At the phonons alone in r²SCAN, at 300 K level, Zr3AlN in Cmcm shows a r2SCAN electron mean free path at 300 K of 5.1 nm.